amorphous In-Ga-Zn oxide (In:Ga:Zn = 1:1:2), O atom (bonded to 1 In and 2 Ga; 2.95 Å from the defect) at interstitial H (charge -1; as a hydroxyl; nearest metals Zn at 2.6 Å, Zn at 2.6 Å, Ga at 2.6 Å, Ga at 2.6 Å and In at 2.9 Å) by r2SCAN meta-GGA (remark: not checked against measurements; a learned potential made the glass; metals trap two of the electrons, and in HSE06 such forms are almost never as stable as charge +1; includes a lasting rearrangement of the glass; without the cell's charged background, about 0.2 eV higher per unit of positive charge; with the core hole its sign may differ) -> initial-state O 1s binding-energy shift (relative to its element's mean in the defect-free film) 0.32 eV, initial-state O 1s binding-energy shift (relative to the same atom without the defect) -0.45 eV
N2H4 adsorbed on bare Ru(0001), coverage 0.99 per nm², intact by RPBE -> shortest bond from adsorbate N to surface Ru 2.25 Å
a-TiO$_{2}$ (4.1 OH/nm²), reaction O-H* + Ru(tmm)(CO)3 → O-Ru(CO)3(tmm·H)* (Ru(tmm)(CO)3 = tricarbonyl(trimethylenemethane)ruthenium) at a full inhibitor layer of bis(dimethylamino)dimethylsilane (bound by SiMe2(NMe2)2 + H* → SiC4H12N* + C2H7N; 2.0 per nm²), supercell area of 1.46 nm² by r2SCAN+rVV10 (remark: an unconfirmed saddle; one patch of a glass that a learned potential made) -> Bader charge of the reacting O atom at the transition state -1.18 e, Bader charge of the reacting H atom at the transition state 0.29 e, Bader charge of the reacting Ru atom at the transition state 0.96 e, Bader charge of the reacting C atom at the transition state -0.23 e
vacant O site near the boundary between non-crystalline HfO$_{2}$ and non-crystalline InGaZn$_{4}$O$_{7}$, distance to interface 1 = 2.7 Å, in a-InGaZn$_{4}$O$_{7}$, nearest neighbors 1 × Ga, 3 × Zn by TASK (remark: one site in one model; a metastable level in HSE06; the glass itself may hold the carrier; the same calculation in HSE06 missed its lab check) -> transition level above valence band of amorphous InGaZn4O7 (+1/0) 1.30 eV
gaseous Ru(O2CH), name: (formato)ruthenium by ωB97M-V//ωB97X-D3(BJ) -> change in the cation's energy on relaxing from the neutral's geometry -0.47 eV
the gas-phase dissociative electron attachment e⁻ + Mo(CF3)Cl5 → MoCl5⁻ + CF3 by r2SCAN-D4//ωB97X-D3(BJ) (remark: not checked against measurements) -> thermochemical threshold energy at 0 K -3.37 eV
the gas-phase reaction ZnH(NiPr2) → Zn + HNiPr2 by CCSD(T)//PBE0-D3(BJ) (remark: not checked against measurements) -> reaction enthalpy at 298 K 25.3 kJ/mol
Cl-covered Si(001)-2×1, with one Ge atom just under the site, reaction H(g) + Cl* → HCl(g) (abstraction by a radical) at a surface Si atom, 2.36 nm² cell by transition-state theory on HSE06-D3(BJ)//r2SCAN+rVV10 (remark: r2SCAN+rVV10 missed its lab check on barriers) -> log10 of the rate of crossing the barrier in s⁻¹ (from the gas at 1 Torr, per free site, 400 °C) 3.2, log10 of the rate of crossing the barrier in s⁻¹ (from the gas at 1 Torr, per free site, 600 °C) 3.9, log10 of the rate of crossing the barrier in s⁻¹ (from the gas at 1 Torr, per free site, 800 °C) 4.3, log10 of the rate of crossing the barrier in s⁻¹ (from the gas at 1 Torr, per free site, 1000 °C) 4.6
aqueous cleavage of the Si-O bond of C8H24O4Si4 (SMILES C[Si]1(C)O[Si](C)(C)O[Si:1](C)(C)[O:2][Si](C)(C)O1, between its mapped atoms) by acid hydrolysis with H3O⁺, 3 additional explicit water molecules, 1 M etchant, associative mechanism by ωB97M-V/C-PCM//B3LYP-D4 (remark: this method missed its lab check; probably too high, as the hydronium must stay beside the bond) -> Gibbs energy of the reactant complex relative to the separated reactants (25 °C) 34.6 kJ/mol, Gibbs energy of the intermediate relative to the separated reactants (adduct, 25 °C) 93.7 kJ/mol, Gibbs energy of the second transition state relative to the separated reactants (Si-O breaks and H transfer, 25 °C) 99.5 kJ/mol, Gibbs energy of the product complex relative to the separated reactants (25 °C) 49.2 kJ/mol
amorphous InGaZnO4, O atom (of those within 4 Å) whose 1s level changes most at an O vacancy (charge 0) by r2SCAN with half a core hole (remark: such values missed their lab check; a learned potential made the glass; some sites may ionize in a larger cell; some sites include a lasting rearrangement of the glass) -> shift of the centroid of the O K-edge absorption (relative to the same atom without the defect, mean over 64 sites) -0.14 eV, shift of the centroid of the O K-edge absorption (relative to the same atom without the defect, lowest of 64 sites) -0.63 eV, shift of the centroid of the O K-edge absorption (relative to the same atom without the defect, highest of 64 sites) 0.49 eV, scatter (1σ) of the shift of the centroid of the O K-edge absorption (over 64 sites) 0.23 eV, shift of the centroid of the O K-edge absorption (relative to the same atom without the defect, mean over the 3 sites where it's bonded to 2 Ga and 1 Zn) -0.19 eV, shift of the centroid of the O K-edge absorption (relative to the same atom without the defect, mean over the 6 sites where it's bonded to 1 Ga and 2 Zn) 0.06 eV
Cu$_{2}$O(100) with a bridging OH density of 5.6 nm⁻², as a model of the native oxide on Cu, reaction O-[C4H12NSi]* + MoCl5 → O-MoCl4* + [C4H12NSi]Cl at a full inhibitor layer of bis(dimethylamino)dimethylsilane (bound by SiMe2(NMe2)2 + H* → SiC4H12N* + C2H7N; 1.4 per nm²), less one molecule per cell,, surface cell area 1.43 nm², p = 10 Pa by transition-state theory on rev-vdW-DF2//r2SCAN+rVV10 (remark: not checked against measurements; with estimated vibrations) -> log10 of the net rate per site in s⁻¹, ignoring competing reactions (250 °C) -13.1, log10 of the net rate per site in s⁻¹, ignoring competing reactions (400 °C) -7.1, log10 of the net rate per site in s⁻¹, ignoring competing reactions (550 °C) -3.5
β-phase Si$_{3}$N$_{4}$(0001) covered by 6.0 OH and 6.0 NH per nm², reaction Ru(tmm)(CO)3 → Ru(tmm)(CO)2* + CO (Ru(tmm)(CO)3 = tricarbonyl(trimethylenemethane)ruthenium) at a full inhibitor layer of (dimethylamino)trimethylsilane (bound by SiMe3(NMe2) + H* → SiC3H9* + C2H7N; 2.0 per nm²), less one molecule per cell,, surface cell area 1.50 nm², p = 10 Pa by transition-state theory on HSE06-D3(BJ)//r2SCAN+rVV10 (remark: not checked against measurements; an unconfirmed saddle; the slab has a lower form; with estimated vibrations) -> Arrhenius activation energy of the reaction from the adsorbed state (250 °C) 1.69 eV, log10 of the rate constant of the reaction from the adsorbed state in s⁻¹ (250 °C) -2.7, log10 of the reverse rate constant in s⁻¹ (250 °C) 8.3, log10 of the reaction probability per collision (250 °C) -14.3
clean c-TaN(100) with a distorted structure, Cl atom (in ClH2Si; bonded to Si, and to Ta of the surface) of reacted SiH2Cl2 (split into ClH2Si (on Ta) and Cl (on Ta)), areal coverage of 0.65 per square nanometer by RPBE ΔSCF on r2SCAN+rVV10 geometries (remark: its lab check passed, but had no case like this; the thin slab distorts; the surface is metastable, as it has a lower form; the slab is probably too thin, so it may be 0.4 eV off; other products may be lower) -> core-level Cl 2p3/2 binding energy (from the Fermi level, calibrated to one measured line) 200.04 eV
(101)-oriented α-cristobalite SiO$_{2}$ with 4.9 single surface silanol groups per square nanometer, etch step (*NH)SiF3 + HF(g) + H2O(g) → *NH2 + H2O(g) + SiF4(g) (HF breaking the last Si-N back bond, with H2O as the proton's relay), in-plane cell area of 1.63 nm² by transition-state theory on r2SCAN+rVV10 (remark: this method missed its lab check on barriers; a lower path may exist) -> log10 of the rate constant of crossing the barrier in s⁻¹ (from the adsorbed state, 25 °C) -0.7, log10 of the rate constant of crossing the barrier in s⁻¹ (from the adsorbed state, 250 °C) 4.2, log10 of the rate constant of crossing the barrier in s⁻¹ (from the adsorbed state, 600 °C) 6.8
two-atom system of uncharged Ag and I in free space, lowest-energy electronic solution found, classical scattering integral over the repulsive part of the pair potential, energy as E$_{CM}$ by scalar-relativistic r2SCAN (remark: not checked against measurements) -> momentum-transfer cross section (at 100 eV) 5.38 Å², momentum-transfer cross section (at 300 eV) 3.57 Å², momentum-transfer cross section (at 1000 eV) 2.03 Å², momentum-transfer cross section (at 3000 eV) 1.10 Å²
CCHCHCHCHO on the (111) surface of nickel by r2SCAN+rVV10//rev-vdW-DF2 (remark: the same calculation in rev-vdW-DF2 missed its lab check) -> formation energy (against CH4(g), H2O(g) and H2(g)) 6.01 eV
amorphous In-Ga-Zn oxide (In:Ga:Zn = 1:3:2), In atom (bonded to 6 O; to 5 O without the defect; 2.77 Å from the defect) at interstitial H (charge +1; as a hydroxyl; nearest metals Ga at 2.5 Å, Zn at 2.7 Å, In at 2.8 Å, Ga at 3.4 Å and Ga at 3.4 Å) by HSE06 on r2SCAN geometries (remark: such values missed their lab check, which had only other elements; a learned potential made the glass) -> quadrupole coupling C_Q of ¹¹⁵In 326 MHz
fcc niobium dihydride, geometry optimized at the r²SCAN level by r2SCAN meta-GGA -> mean Fermi velocity 6.08 ×10⁵ m/s
CH$_{2}$NCH* dissociation to CH$_{2}$N* + CH* over the Ru/Si-terminated CsCl-type RuSi(110) slab by harmonic transition-state theory on RPBE//rev-vdW-DF2 -> log10 of the forward rate constant in s⁻¹ (200 °C) -0.5, log10 of the forward rate constant in s⁻¹ (300 °C) 1.7, log10 of the forward rate constant in s⁻¹ (400 °C) 3.4, log10 of the backward rate constant in s⁻¹ (300 °C, per site at unit coverages) 0.5
Si(001)-(2×1):H surface (termination intact outside the sites involved), band of the Si-B stretch of BH2 bonded to Ge and Si (mixed with the skeletal bend at Ge bonded to B and two Si; motion of the slab's own bonds; one mode per cell) at the reacting site after the step BH3(g) → BH2* + H* (at the two atoms of one dimer (bare Si and bare Ge)), simulation cell of 2.4 nm² by rev-vdW-DF2 (remark: not checked against measurements; the product may have lower forms) -> infrared intensity (per cell, field normal to the surface) 0.7 km/mol
the gas-phase dissociative ionization e⁻ + Ir(OAc)3 → Ir(OAc)2 + OAc⁺ (rearranged) + 2 e⁻ by ωB97M-V//ωB97X-D3(BJ) (remark: not checked against measurements) -> thermochemical threshold energy at 0 K 11.06 eV
Ta3Ga2 (P4/mbm), r2SCAN structure by r2SCAN + Boltzmann transport with a constant mean free path (remark: this method missed its lab check; so anisotropic that a polycrystal's value can lie far from the mean) -> ordinary weak-field Hall coefficient at 295 K (negative if electron-like) (field along a) 4.91 ×10⁻¹⁰ m³/C, ordinary weak-field Hall coefficient at 295 K (negative if electron-like) (field along c) -2.92 ×10⁻¹⁰ m³/C, ordinary weak-field Hall coefficient at 295 K (negative if electron-like) (averaged over directions) 2.30 ×10⁻¹⁰ m³/C
bare (111) face of platinum, tricarbonyl(trimethylenemethane)ruthenium adsorbed on a full inhibitor layer of trimethoxy(propyl)silane (bound by Si(nPr)(OMe)3 → SiC6H15O3* + ½ H2; 1.8 per nm²), supercell area of 1.67 nm² by rev-vdW-DF2//r2SCAN+rVV10 (remark: not checked against measurements) -> molecular adsorption energy (negative if bound) -0.45 eV
amorphous Al2O3 with 7.2 OH per nm², reaction Mo(CO)6 → Mo(CO)5* + CO at a full inhibitor layer of CF3COOH (bound by CF3COOH + OH* → C2O2F3* + H2O; 3.6 per nm²), less one molecule per cell,, 1.11 nm² cell, gas at 10 Pa by transition-state theory on ωB97M-V//r2SCAN+rVV10 (remark: not checked against measurements; one patch of a glass that a learned potential made; the slab has a lower form; with estimated vibrations) -> log10 of the rate constant of the reaction from the adsorbed state in s⁻¹ (250 °C) -3.5
cubic ordered In$_{0.75}$Al$_{0.25}$As (P$\bar{4}$3m), F$_\text{i}$, atomically ordered alloy, growth limit most favourable to defect formation, fluorine chemical potential of -4.81 eV measured from the element by r2SCAN+rVV10 with HSE06 band edges (remark: a lower state may be missing; not checked against measurements) -> formation energy with Fermi level at valence band top (charge +1) 2.16 eV, formation energy with Fermi level at valence band top (charge -1) 2.31 eV, formation energy with Fermi level in mid gap 1.79 eV
BiPh3 adsorbed on bare Cu(111), undissociated, 0.67 molecules/nm² by rev-vdW-DF2 (remark: the same calculation in r2SCAN+rVV10 missed its lab check; at best metastable, as a reacted form is lower in r2SCAN+rVV10) -> adsorption energy (negative if bound) -1.42 eV
TiIrSi (Pnma), r2SCAN structure, axes b < a < c by r2SCAN + SOC -> ballistic conductance per area (across the (001) plane) 0.409 ×10¹⁵ S/m², ballistic conductance per area (across the (100) plane) 0.335 ×10¹⁵ S/m², ballistic conductance per area (across the (010) plane) 0.425 ×10¹⁵ S/m², ballistic conductance per area (across the (110) plane) 0.387 ×10¹⁵ S/m², ballistic conductance per area (across the (101) plane) 0.394 ×10¹⁵ S/m², ballistic conductance per area (across the (011) plane) 0.427 ×10¹⁵ S/m²
the gas-phase dissociation SiF3(NEt2)⁺ → SiF2(NEt2)⁺ + F by ωB97M-V//ωB97X-D3(BJ) (remark: not checked against measurements) -> dissociation energy at 0 K 5.17 eV
a-HfO$_{2}$ (6.7 OH/nm²), (cyclopentadienyl)tris(dimethylamido)hafnium adsorbed on a full inhibitor layer of butanethiol (bound by BuSH + OH* → C4H9S* + H2O; 3.3 per nm²), supercell area of 1.19 nm² by ωB97M-V//r2SCAN+rVV10 (remark: not checked against measurements; one patch of a glass that a learned potential made) -> molecular adsorption energy (negative if bound) -1.01 eV
a-In–Ga–Zn–O with cation ratio In:Ga:Zn = 4:2:3, O atom (neighbours Ga at 1.82 Å (which has 4 O), Ga at 1.96 Å (5 O), In at 2.09 Å (5 O)), quenched structure 5, no defects by HSE06 ΔSCF on r2SCAN geometries (remark: not checked against measurements; a learned potential made the glass) -> core-level O 1s binding-energy shift (relative to its element's mean in the defect-free film) 0.22 eV
aqueous-phase oxidation of the germanium–silicon bond in Ge(SiH$_{3}$)(OH)$_{2}$-SiH$_{3}$ (a model cluster for SiGe) using H$_{2}$O$_{2}$ as the oxidant along with HCl, 3 extra explicit H2O, preassociated etchant at 1 mol/L, multistep oxidation by LC-ωPBE-D3(BJ)/SMD//B3LYP-D4 (remark: this method missed its lab check; ωB97M-V's barriers for Ge and SiGe are far above those from measured etch rates) -> Gibbs energy barrier at 25 °C (largest rise from the reactants or any minimum reached first) 112.6 kJ/mol, log10 of the Eyring rate per bond in s⁻¹ (25 °C, 1 mol/L of preassociated etchant) -6.9
hexagonal La2O3 (P-3m1), Ni on La's site by r2SCAN meta-GGA -> Bader charge of the Ni atom (defect charge +3) 1.45 e, Bader charge of the Ni atom (defect charge 0) 1.29 e, Bader charge of the Ni atom (defect charge -1) 1.22 e, Bader charge of the Ni atom (defect charge -2) 0.63 e, Bader charge of the Ni atom (defect charge -3) 0.16 e